DFT results

Formula, Symmetry, Case, Theory, Calculated band gap [eV]
ZnCdO₂(112̄0) surface, "P3m1, No. 156", 10.1 Å film, rev-vdW-DF2, 0.63